DFT results

the gas-phase dissociative ionization e⁻ + YF3 → YF2 + F⁺ + 2 e⁻
functional: ωB97M-V//ωB97X-D3(BJ)
remark: not checked against measurements
0 K thermochemical limit for the reaction: 24.14 eV

electron-induced heterolytic cleavage RhBr(CO)$_3$ → Rh(CO)$_3$⁺ + Br⁻ in the gas phase
functional: B2GP-PLYP-D3(BJ)//ωB97X-D3(BJ)
remark: not checked against measurements
0 K thermochemical limit for the reaction: 7.57 eV